Formula  System  Method  Remark  Result
a-InGaZnO<sub>4</sub> at a low density of 5.24 g/cm³  O atom (bonded to 2 In, 1 Ga and 1 Zn at 1.87 to 2.56 Å), defect-free, quenched sample 5  r2SCAN with semicore states  such values missed their lab check; a learned potential made the glass  C_Q (e²qQ/h) of ¹⁷O 2.84 MHz
gas-phase DEA reaction SO<sub>2</sub>Cl<sub>2</sub> + e⁻ → SOCl<sub>2</sub> + O⁻  -  PBE0-D3(BJ)//ωB97X-D3(BJ)  not checked against measurements  thermodynamic threshold energy at 0 K 2.61 eV
Ba-doped, O-deficient tetragonal ZrO<sub>2</sub> (P42/nmc) with Ba on 3.12% of cation sites and compensating vacancies on 1.56% of O sites  clamped to the polar phase's (111) plane at +1% biaxial strain, in its own lowest orientation, one quasi-random Zr31BaO63 cell  r2SCAN  the same calculation in r2SCAN+rVV10 missed its lab check; the tetragonal cell is distorted, and is tetragonal only on average  one third of the trace of the static dielectric tensor at fixed strain 35.8; zero-frequency out-of-plane permittivity, strain-clamped, with the fourfold axis roughly 55° from the film normal 31.8; lowest eigenvalue of the clamped static dielectric tensor 22.8; median principal value of the static relative permittivity tensor, constant strain 36.3; largest principal static relative permittivity ε^S 48.2
clean Ge<sub>0.875</sub>Sn<sub>0.125</sub>(001)-(2×1) surface, pseudomorphically strained to Ge (−1.9% strain)  reaction BH3(g) → BH2* + H* (dissociative adsorption) at the two atoms of one dimer (bare Ge and bare Ge), 2.56 nm² cell  RPBE//r2SCAN+rVV10  not checked against measurements; one random arrangement of the alloy  binding energy before reaction (negative if bound) -0.87 eV